Calculations on an In atom (neighbours O at 2.09, 2.12, 2.15, 2.17 and 2.21 Å; nearest metal Ga at 3.00 Å; 2.11 Å from the defect) at an O vacancy (charge +1; the missing O was bonded to 1 In, 1 Ga and 2 Zn; nearest metals Ga at 1.6 Å, In at 2.1 Å, Zn at 2.5 Å, Zn at 2.5 Å and Zn at 3.7 Å) in a-InGaZnO4 (cooling rate 3 K/ps) with HSE06 on r2SCAN geometries (remark: not checked against measurements; a learned potential made the glass; this method's Ga and In couplings were 30 to 70% too small in two measured radicals; the isotropic part lacks core polarization; this form is never the stable one in HSE06) yield an A_iso(¹¹⁵In) of 328 MHz, a ¹¹⁵In HFCC (smallest-magnitude principal component) of 307 MHz, a middle eigenvalue of the In-115 hyperfine matrix (ordered by magnitude) of 308 MHz and a ¹¹⁵In hyperfine coupling tensor principal component (largest in magnitude) of 371 MHz.